Computed values

Within r²SCAN, Ca2Ir4Ga3Ge (space group P-4m2) is found to have an average volume per atom of 18 A^3/atom.